r2SCAN ΔSCF run on B4 zinc oxide, lithium–nitrogen complex (Li_i–N_O), charge 0, atom: Li with 2 O at 1.91 Å, 1 N at 1.93 Å and 6 Zn at 2.40 to 2.41 Å, part of the defect (remark: such values missed their lab check, which had only other elements) finished: Li 1s core-level binding energy shift relative to substitutional Li on the Zn site in charge state -1 = 1.57 eV, initial-state Li 1s binding-energy shift with respect to the Li_Zn defect with charge -1 = 2.16 eV, Li 1s XPS shift due to final-state effects (referenced to lithium substituting for zinc in the -1 charge state) = -0.59 eV
LAK on r2SCAN geometries run on amorphous In-Ga-Zn oxide (In:Ga:Zn = 2:1:1), Zn atom (bonded to 4 O; 2.72 Å from the defect) at an O vacancy holding one H (charge -1; as H on metal; the missing O was bonded to 2 In and 1 Ga; nearest metals In at 1.9 Å, Ga at 2.1 Å, In at 2.3 Å, Zn at 2.7 Å and Zn at 3.2 Å) (remark: such values missed their lab check; a learned potential made the glass; it may ionize in a larger cell; metals trap two of the electrons, and in HSE06 such forms are almost never as stable as charge +1) finished: electric quadrupole interaction constant C_Q(⁶⁷Zn) = -23.2 MHz
B3LYP-D4/C-PCM run on the second transition state in the aqueous cleavage of the Ge-O bond of Ge(OH)3-OGe(OH)3 (a cluster model of GeO2) by F⁻, 3 further explicit waters, etchant at 1 mol/L, associative path; at this point: Ge-O breaks finished: r(Ge–O_leaving) = 2.765 Å, imaginary-mode frequency ν_i (magnitude) = 94 cm-1
transition-state theory on RPBE//r2SCAN+rVV10 run on Si(100)-(2×1), with one H on each dimer atom, etch step H2O2(g) → H2O (near the surface, with no covalent bond to it) + O (on its neighbour Si and a further Si), with the surface's Si-Si parted (the first reaction of H2O2 near the Ge-Si back bond of (*Si)2(*SiH)GeH; Ge in place of the reacting Si atom), 1.18 nm² cell (remark: r2SCAN+rVV10 missed its lab check on barriers; another bond may react more easily) finished: log10(rate/s⁻¹) per free site, from the gas at 1 Torr and 25 °C = -14.8, log10(rate/s⁻¹) per free site, from the gas at 1 Torr and 250 °C = -7.5, log10(rate/s⁻¹) per free site, from the gas at 1 Torr and 600 °C = -3.4
PBE0-D3(BJ)/SMD//B3LYP-D4 run on aqueous cleavage of the Si-N bond of Si(NH2)3-NHSiH3 (a cluster model of silicon nitride) by water (helped by acetic acid), microsolvated by 3 extra waters, 1 mol/L etchant, associative route (remark: this method missed its lab check) finished: free energy of the pre-reaction complex with respect to the isolated reactants at 25 °C = -8.2 kJ mol⁻¹, relative Gibbs energy of TS1 (Si-O formation, 25 °C, separated reactants taken as zero) = 21.5 kJ mol⁻¹, relative Gibbs energy of intermediate 1 (adduct, 25 °C, separated reactants = 0) = -5.1 kJ mol⁻¹, ΔG of the second intermediate vs. separated reactants (adduct, 25 °C) = -8.1 kJ mol⁻¹, Gibbs free energy of TS3 (H transfer) relative to the separated reactants at 25 °C = 3.0 kJ mol⁻¹, Gibbs energy ΔG at 25 °C of the third intermediate (an adduct) referenced to infinitely separated reactants = -31.1 kJ mol⁻¹
ωB97X-D3(BJ) run on gaseous Ir(thd)(CO)2, name: dicarbonyl(2,2,6,6-tetramethyl-3,5-heptanedionato)iridium finished: center-to-ligand Ir-O separation = 2.034 Å, center-to-ligand Ir-C separation = 1.847 Å, C-Ir-C bond angle = 90 °, θ_min(C–Ir–O) = 91 °, largest C–Ir–O bond angle = 179 °, O-Ir-O bond angle = 88 °
transition-state theory on r2SCAN+rVV10 (no better than guessing on published processes) run on bare C54-TiSi2(001) versus amorphous SiO2 with 4.1 OH per nm², initial uptake of MoCl5 after the inhibitor butylphosphonic acid (100 Pa; a layer with a one-molecule gap in each cell wherever it stays), precursor at 10 Pa (remark: this method missed its lab check on sticking probabilities; first steps on ideal surfaces, not a film's selectivity; one patch of a glass that a learned potential made; the slab has a lower form; this approach missed its lab check on selectivity) finished: log₁₀ of the uptake selectivity ratio, TiSi2(001) over SiO2, at 250 °C = 0.9
ωB97M-V/SMD//B3LYP-D4 run on the aqueous oxidation of the Ge-Ge bond of GeHF2-GeH3 (a cluster model of germanium) by H2O2, 3 further explicit waters, etchant at 1 mol/L, multistep oxidation (remark: this method missed its lab check) finished: free energy of the pre-reaction complex with respect to the isolated reactants at 25 °C = 23.4 kJ mol⁻¹, ΔG(separated reactants → TS1) for Ge-O formation with 2 H transfers at 25 °C = 62.8 kJ mol⁻¹, G_rel of the intermediate (adduct, 25 °C, separated reactants as reference) = 50.4 kJ mol⁻¹, second transition-state free energy at 25 °C for germanium–oxygen bond formation with hydrogen transfer and cleavage of the Ge–Ge and O–O bonds, referenced to infinitely separated reactants = 117.9 kJ mol⁻¹, ΔG_PC relative to isolated reactants (T = 25 °C) = -355.0 kJ mol⁻¹
transition-state theory on ωB97M(2)//PBE0-D3(BJ) run on gas-phase reaction Mo(OiPr)4 → MoH(OiPr)3 + Me2CO (remark: not checked against measurements; a ground state's spin is unsure) finished: log10 k∞ (s⁻¹) at 200 °C = -0.1, log10 k∞ (s⁻¹) at 300 °C = 2.2, log10 k∞ (s⁻¹) at 400 °C = 3.9
r2SCAN run on ZnInGaO4 (R3m), Mg on Ga's site, ordered model, charge -1 finished: Mg–O distance to the 3 nearest O neighbors = 1.99 Å, Mg–O bond-stretching force constant (3 nearest O neighbours) = 5.1 eV/Å², interatomic distance r(Mg–O) to the 4th closest O atom = 2.02 Å, k_stretch(Mg–O) for the 4th nearest O = 3.8 eV/Å², interatomic distance r(Mg–O) to the 5th closest O atom = 2.05 Å, k_stretch(Mg–O) for the 5th nearest O = 3.2 eV/Å²
r2SCAN+rVV10 run on V single atom on pristine GaS monolayer, free-standing (remark: this method missed its lab check) finished: binding energy at the most stable site, relative to the free atom (positive = bound) = 2.24 eV, E_TS (through-sheet penetration, free atom = 0) = -0.70 eV, formation energy at the most stable site, referenced to bulk V = 2.67 eV, E_TS for penetration vs. bulk V = 4.21 eV
B2GP-PLYP-D3(BJ)//ωB97X-D3(BJ) run on process FeI2(CO)3(g) + e⁻ → FeI(CO)3(g) + I⁺(g) + 2e⁻ (remark: not checked against measurements; includes a large, rough spin-orbit shift; a ground state's spin is unsure) finished: 0 K thermochemical limit for the reaction = 11.14 eV
r2SCAN run on layered hexagonal (held flat) Ga0.75Sc0.25N with compensating vacancies on 4.17% of the cation sites and compensating vacancies on 4.17% of the N sites, stress-free, one quasi-random Ga34Sc12N46 cell (remark: not checked against measurements) finished: ΔE vs. wurtzite (B4) = 285.7 meV per formula unit
rev-vdW-DF2 on r2SCAN+rVV10 geometries run on Si22C22O33H66 model of organosilicate glass (SiCOH) with a methyl-to-silicon ratio of 1, one H2O molecule, most favorable site in one cell, center to nearest glass atom 2.04 Å before insertion, shortest contact after insertion 1.90 Å for H–O (remark: not checked against measurements; the glass is a bond-switching model) finished: ΔE_sol (free gas → dissolved state, negative if exothermic) = -0.48 eV
rev-vdW-DF2//r2SCAN+rVV10 run on Ge(100)-(2×1), with one H on each dimer atom, etch step (*Ge)2(*GeH)GeH + H2O(g) + H2O(g) → (*Ge)2(*GeH)Ge(OH) + H2(g) + H2O(g) (H2O replacing H, with a second H2O as the proton's relay), 1.28 nm² cell (remark: r2SCAN+rVV10 missed its lab check on barriers) finished: E_act (adsorbed reactants → TS) = 1.51 eV, barrier height relative to the separated reactants = 0.92 eV, backward barrier from the surface-bound products = 1.50 eV, overall activation energy (maximum energy rise from any state to any later state, desorption included) = 1.51 eV
RPBE//rev-vdW-DF2 run on Pt7Zn12 (Pbam, No. 55) (remark: not checked against measurements) finished: heat of formation at 298 K from harmonic phonons = -0.479 eV/atom
HSE06 run on 4H-silicon carbide, silicon–carbon divacancy (V_Si–V_C), at the h site of C and the k site of Si, spin moment 0 μB in charge state -2 and 1 μB in charge state -3 (remark: such energies were too low in their lab check) finished: vertical photoionization energy for electron emission from charge state -3 = 0.56 eV, vertical optical emission energy, defect to valence band, charge -3 before capture = 2.58 eV
rev-vdW-DF2 run on cyclic CH2CH2CH2CH2CH2 adsorbed on the Ir(111) surface finished: d_max(C-C) within the adsorbate = 1.54 Å
binary-encounter-Bethe (BEB) theory on Hartree-Fock orbitals with an ωB97M-V threshold run on gaseous ClO3, name: chlorine trioxide (remark: not checked against measurements) finished: total cross section for ionization by electron impact at 200 eV = 5.19 Å², total cross section for ionization by electron impact at 500 eV = 3.33 Å², total cross section for ionization by electron impact at 1000 eV = 2.09 Å²
PBEsol run on RuAl (ruthenium aluminide) (Pm-3m, No. 221), Al_Ru-V_Ru pair (remark: the same calculation in r2SCAN missed its lab check on diffusion in compounds; uses lower magnetic states in which it wasn't relaxed) finished: E_f,eff (300 °C, stoichiometric composition) = 2.57 eV
r2SCAN run on Cu3Ti-type Cu3Sn, in the setting with a < b (remark: not checked against measurements) finished: Sharvin conductance per unit area through the (001) plane = 0.735 ×10¹⁵ S/m², Sharvin conductance per unit area through the (100) plane = 0.746 ×10¹⁵ S/m², Sharvin conductance per unit area through the (010) plane = 0.802 ×10¹⁵ S/m², Sharvin conductance per unit area through the (110) plane = 0.796 ×10¹⁵ S/m², Sharvin conductance per unit area through the (101) plane = 0.784 ×10¹⁵ S/m², Sharvin conductance per unit area through the (011) plane = 0.759 ×10¹⁵ S/m²
a collision-limit estimate on r2SCAN-D4//PBE0-D3(BJ) run on gas-phase reaction CrCl → Cr + Cl (remark: not checked against measurements) finished: upper limit of log10 k∞ (k∞ in s⁻¹) at 200 °C = -27.0, upper limit of log10 k∞ (k∞ in s⁻¹) at 300 °C = -19.7, upper limit of log10 k∞ (k∞ in s⁻¹) at 400 °C = -14.6
r2SCAN run on α-alumina, hydrogen–fluorine complex (H_i–F_O), energetically preferred configuration in each charge state (remark: not checked against measurements) finished: lowest principal elastic dipole moment at charge 0 (positive sign: defect expands the lattice) = 4.2 eV, intermediate eigenvalue of the elastic dipole tensor in charge state 0 (positive for lattice expansion) = 7.5 eV, largest principal value of the elastic dipole tensor in charge state 0 (positive for lattice expansion) = 14.9 eV
PBEsol run on β-Si3N4(0001) functionalized with NH2 at 6.0/nm² and NH at 6.0/nm², band of the Si-N stretch of NH2 bonded to Si (mixed with the motion of the slab's own bonds; 2 modes per cell) at the reacting site before the step N-H* + SiMe2(NMe2)2 → N-SiMe(NMe2)2* + CH4, 1.5 nm² per periodic cell (remark: not checked against measurements; rough, from few k-points) finished: infrared intensity per cell, sum of the two in-plane polarizations = 250 km/mol
transition-state theory on r2SCAN+rVV10 run on clean (110) facet of Mo, reaction HfCl4 → HfCl3* + Cl* at a full inhibitor layer of pyridine (bound by pyridine → C5H4N* + ½ H2; 4.6 per nm²), 10 Pa gas pressure, 1.54 nm² cell (remark: not checked against measurements; with estimated vibrations) finished: Arrhenius E_a of the reaction from the adsorbed state at 250 °C = 1.18 eV, log₁₀ of the Arrhenius prefactor for the surface reaction starting from the adsorbed state, in s⁻¹, at 250 °C = 13.1, base-10 logarithm of the unimolecular rate constant from the adsorbed state in s⁻¹ at 250 °C = 1.8, lg(r_f / s⁻¹) per site, reverse reaction excluded, T = 250 °C = -7.6
harmonic transition-state theory on r2SCAN+rVV10//rev-vdW-DF2 run on SiH2F2* → SiHF2* + H* on the Si-terminated tetragonal MoSi2(112) surface (remark: the same calculation in rev-vdW-DF2 missed its lab check on barriers; the barrier may be too low, as DFT didn't follow the whole path) finished: 200 °C forward rate constant, log10(k/s⁻¹) = 8.3, 300 °C forward rate constant, log10(k/s⁻¹) = 8.8, 400 °C forward rate constant, log10(k/s⁻¹) = 9.2, log10 of the backward rate constant in site⁻¹ s⁻¹ at 300 °C and unit coverages = -0.6, log10 of the fraction of gas-phase collisions with the surface that lead to reaction at 300 °C = -4.2
ωB97M-V/SMD//B3LYP-D4 run on first transition state in the aqueous cleavage of the Si-N bond of Si(NH2)2F-NH2 (a cluster model of silicon nitride) by water, 3 further explicit waters, in pure water, associative path; at this point: Si-O forms finished: Wiberg bond index of the Si–N bond to the leaving group = 0.75, net atomic charge of the silicon centre from intrinsic atomic orbitals = 1.83 e, IAO charge q(N) of the leaving atom = -1.01 e, Wiberg bond order (WBO) of the forming silicon–oxygen bond = 0.18
r2SCAN on r2SCAN+rVV10 geometries run on Mo-on-Nb substitutional defect at the 180° ferroelectric domain wall parallel to (11-20) in R3c LiNbO3, Y wall, defect charge +1, fractional position (0, 0, 0) in the non-polar parent's rhombohedral cell, areal density one defect per 82 Å² (remark: not checked against measurements; uncorrected for its images' field, which can attract the wall) finished: migration barrier for the domain-wall step through the defect, easier direction = 0.249 eV, energy barrier for the domain wall to step through the defect in the harder direction = 0.250 eV, overall DW propagation barrier across the defect site (easier direction) = 0.269 eV, highest overall energy barrier for domain-wall motion past the defect in the harder direction = 0.270 eV
r2SCAN+rVV10 run on gold adatom on a free-standing trigonal-prismatic (2H) MoSe2 monolayer (remark: not checked against measurements) finished: binding energy of the free neutral atom to the sheet (positive if bound) = 1.04 eV
RPBE//rev-vdW-DF2 run on cyclo[CCHCHCHCH] adsorbate on the Si-terminated (110) surface of Mo5Si3 (remark: the same calculation in rev-vdW-DF2 missed its lab check) finished: reaction energy of formation from gaseous CH4 and gaseous H2 = 6.85 eV
HSE06 on r2SCAN+rVV10 geometries run on Gd,Ti-codoped m-ZrO2 (P21/c), 6.25% Gd and 3.12% Ti per cation site, compensating V_O on 1.56% of O sites, no applied stress, one SQS realization with cell contents Zr29Gd2TiO63 (remark: not checked against measurements; 4f levels left out) finished: highest occupied level relative to that of the polar Pca2_1 phase, aligned at the anions = -0.01 eV, ΔE_CBM vs polar Pca21 phase (anion alignment) = -0.01 eV
rev-vdW-DF2 run on CH3CH2O on Cp-precovered Ru(0001) (1.9 Cp/nm²), slab cell with a surface area of 1.59 nm² (remark: this method missed its lab check on clean surfaces) finished: formation energy w.r.t. CH4(g) + H2O(g) + H2(g) = 0.90 eV